First-principles data

At the DFT (PBEsol) level, Al2PAs in Cm (uniaxially strained by +0.5% along [100]) shows a computed band-gap energy of 1.3 eV.
According to PBE0@PBE, MgZnO2 in P-1 has a computed band-gap energy of 4.5 eV. Measurements on Mg0.5Zn0.5O (alloy) find a band gap of 4.5 eV (film, metastable solid solution).
According to DFT (PBE), PbZrO3 in Amm2 (+2.4% biaxial strain in the (001) plane, other dimensions held) has a computed band-gap energy of 2.7 eV.
According to DFT (PBEsol), Mn6RuPd in P-6m2 (ε_biax = +1.5% in the (0001) plane) has a computed band-gap energy of 0.0 eV.
At the HSEsol level, TiSiO4 in P-6m2 (+3% uniaxial strain along [1-100]) shows a computed band-gap energy of 5.7 eV.
At the r2SCAN meta-GGA level, bismuth selenobromide (BiSeBr) in Pnma shows a computed band-gap energy of 1.8 eV. In experiments on BiSeBr (Pnma), the optical gap is 1.54 eV (light polarised E perpendicular to c).
At the DFT (PBE) level, In2Ga3AsN4 in P1 (uniaxially strained by +1.6% along [001]) shows a computed band-gap energy of 0.3 eV.
At the DFT (PBE) level, pyrochlore Y2Ge2O7 in Fd-3m shows a computed band-gap energy of 3.0 eV.
At the DFT (PBEsol) level, Ba4Nb2O9 in P63/m (ε_biax = +0.8% in the (0001) plane) shows a computed band-gap energy of 3.7 eV.
According to HSE06 hybrid DFT, Sn2SbVO6 in Pmm2 (on the lattice of Sn2SbNbO6) has a computed band-gap energy of 0.0 eV.
At the DFT (PBE) level, VTi3Si2Ge2 in Pm (ε_biax = +2.4% in the (010) plane) shows a computed band-gap energy of 0.0 eV.
At the DFT (PBE) level, yttrium tantalate (YTaO4) in P21 (ε_biax = +0.5% in the (010) plane) shows a computed band-gap energy of 3.2 eV. As measured, unstrained YTaO4 (phase not stated) has an optical gap of 5.2 eV (luminescence excitation spectrum).